Compound & Symmetry & Case & Method & Θ_D (elastic) [K] \\
\hline
Ti2N2O & Cmc21 & - & DFT (PBEsol) & 415.2 \\
Li2GeO3 & P212121 & - & DFT (PBEsol) & 430.1 \\
CGe₁₃ & I4̄m2, No. 119 & - & DFT (PBEsol) & 354.0 \\
W2IrPt & Cmmm & - & PET-OMat-S (machine-learned potential) & 374.2 \\
NaCa₂AsO & P4/mmm, No. 123 & - & DFT (PBEsol) & 467.7 \\
zinc aluminum telluride & I4̄, No. 82 & - & DFT (PBEsol) & 217.9 \\
NaAgS & Cmme, No. 67 & - & DFT-LDA & 147.4 \\
Cs2ZnCl3F2 & Amm2 & - & SevenNet-l3i5 (machine-learned potential) & 142.3 \\
RbMg₂BO₃Br₂ & R32, No. 155 & - & DFT (PBEsol) & 244.0 \\
Ca₂Zn₄B₄ON & Cmmm, No. 65 & - & DFT (PBEsol) & 575.0 \\
MgGeSe2 & P-3m1 & - & DFT (PBEsol) & 325.4 \\
Sr₂Bi₂O₇ & Imma, No. 74 & - & DFT (PBEsol) & 393.6 \\
Na2SrSiO4 & I-42m & - & DFT (PBEsol) & 386.2 \\
YLuH₄ & P4/mmm, No. 123 & superlattice with 1/1 periodicity & HSE06 hybrid DFT & 446.9 \\
K2Au2ICl3 & Cm & - & PET-OMAD-S (machine-learned potential) & 74.90 \\
Hf2V2CN2 & Imm2 & - & DFT (PBEsol) & 523.7 \\
TiRhAu & C2/c & - & HSE06 hybrid DFT & 259.3 \\
FrLaS2 & P63/mmc & - & DFT (PBEsol) & 201.9 \\
ZrSSe & Pnma, No. 62 & - & r2SCAN meta-GGA & 313.7 \\
Al₂Se₅ & I4/m, No. 87 & - & r2SCAN meta-GGA & 266.3 \\
BaSrZrPdO₆ & F4̄3m, No. 216 & - & MACE-MPA-0+D3(BJ) (machine-learned potential) & 469.2 \\
KLiSnS₂ & C2/m, No. 12 & - & DFT (PBEsol) & 167.0 \\
Mg₂HgZn₂S₅ & R3m, No. 160 & - & DFT (PBEsol) & 270.2 \\
CdGaAlSTe3 & P1 & - & PET-MAD-S 1.6+D3(BJ) (machine-learned potential) & 209.0 \\